Simulation summary

formula, case, functional, remark, "common logarithm of the fraction of sites occupied by the intact molecule at equilibrium at 250 °C, disregarding reactions"
bare W(110), "tetrakis(dimethylamido)hafnium adsorbed on a full inhibitor layer of butanethiol (bound by BuSH → C4H9S* + ½ H2; 6.1 per nm²), 1.48 nm² cell, gas at 10 Pa", transition-state theory on r2SCAN+rVV10, not checked against measurements; with estimated vibrations, -11.4
a-HfO2 slab with 6.7 surface OH per nm², "tetrakis(dimethylamido)hafnium adsorbed on a full inhibitor layer of 1-hexyne (bound by BuCCH + OH* → C6H9* + H2O; 5.0 per nm²), 1.19 nm² periodic slab, gas held at 10 Pa", transition-state theory on rev-vdW-DF2//r2SCAN+rVV10, not checked against measurements; one patch of a glass that a learned potential made; with estimated vibrations, -9.5
fluorine-terminated TiN(111) with fluorine on every site that the next nitrogen layer would occupy, "MoCl5 adsorbed, 0.93 nm² periodic slab, gas held at 10 Pa", transition-state theory on rev-vdW-DF2//r2SCAN+rVV10, not checked against measurements, -8.5
"amorphous SiO2 with a methylated surface, used as a model of SiOCH, having 2.8 Si-CH3 and 1.4 OH per square nanometer", "tricarbonyl(trimethylenemethane)ruthenium adsorbed on a full inhibitor layer of (3-aminopropyl)triethoxysilane (bound by APTES + H* → SiC7H18NO2* + C2H6O; 0.7 per nm²), 1.45 nm² periodic slab, gas held at 10 Pa", transition-state theory on r2SCAN+rVV10, not checked against measurements; one patch of a glass that a learned potential made; the slab may have a lower form; with estimated vibrations, -8.1